Task: estimate the DFT-HSE06 result for Ca5In4Al (space group P4/mmm).
Answer: ΔHf -0.43 eV per atom

Q: What does DFT-HSE06 give for Ni3AuZn (space group C2/c)?
A: The ΔHf is 0.05 eV per atom.

Task: estimate the rev-vdW-DF2 result for strontium scandate (SrSc2O4) (space group C2/m).
Answer: ΔHf -3.39 eV per atom

Q: What does WC give for Ca2RuIrO6 (space group C2/m) (remark: doubtful: it includes the strain energy of another functional's geometry)?
A: The ΔHf is -1.82 eV per atom.

Q: What does DFT-r2SCAN give for Fe2InGa3Se8 (space group C2) (spins ferromagnetic) (remark: doubtful: it includes the strain energy of another functional's geometry)?
A: The ΔHf is -0.60 eV per atom.

Q: What does DFT-PBEsol give for Y5Se7 (space group C2/m)?
A: The ΔHf is -1.91 eV per atom.

Q: What does DFT-r2SCAN give for C28H14S2 (space group P-1) (remark: doubtful: it includes the strain energy of another functional's geometry)?
A: The ΔHf is -0.02 eV per atom.

Task: estimate the MACE-MPA-0 (machine-learned potential) result for Co4IrAl5 (space group P4/mmm).
Answer: ΔHf -0.67 eV per atom

Q: What does DFT-PBEsol give for Ni7SnAl4 (space group P-3m1)?
A: The ΔHf is -0.42 eV per atom.

Q: What does MS2 give for BaMnP (space group P4/nmm) (remark: doubtful: it includes the strain energy of another functional's geometry)?
A: The ΔHf is -0.69 eV per atom.

Task: estimate the DFT-PBEsol result for NiAgBi4 (space group P4/mmm).
Answer: ΔHf 0.02 eV per atom

Task: estimate the DFT-PBEsol result for AuHgF5 (space group C2/m).
Answer: ΔHf -1.05 eV per atom

Q: What does DFT-PBEsol give for Sr3Zn6Al3PbGe2 (space group Fmm2)?
A: The ΔHf is -0.31 eV per atom.

Q: What does BEEF-vdW give for Sc4Sb2AsP (space group P-3m1)?
A: The ΔHf is -1.15 eV per atom.

Q: What does DFT-PBEsol give for Hf8Ru3Au (space group P4/mmm)?
A: The ΔHf is -0.45 eV per atom.

Task: estimate the DFT-PBEsol result for In7As3Sb4 (space group R3).
Answer: ΔHf -0.12 eV per atom